Compound	Symmetry	Case	Theory	Lowest optical phonon at the zone centre (negative if imaginary) [cm⁻¹]
Ga4P2AsSb	No. 111	-	MACE-MPA-0+D3(BJ) (machine-learned potential)	71.28
Sn2CoAg5	No. 25	-	MACE-MPA-0 (machine-learned potential)	29.55
SnGeO4	No. 65	at 7.5 GPa	SevenNet-l3i5 (machine-learned potential)	94.14
AlNi3	No. 225	at 12 GPa	EAM (force field)	248.4